First-principles data

cubic cobalt silicide CoSi₂ in Fm-3m, random distribution of Pt on the Co sublattice, 36% of Co sites, equivalent to 12.1 per 100 total lattice sites; PBEsol; typical nearest-neighbour Pt–Pt separation: 3.85 Å; typical shortest Pt–Co distance for each Pt atom: 3.83 Å; typical shortest Pt–Si distance for each Pt atom: 2.44 Å; typical nearest-neighbour Co–Co separation: 3.79 Å; typical shortest Co–Si distance for each Co atom: 2.28 Å; typical nearest-neighbour Si–Si separation: 2.57 Å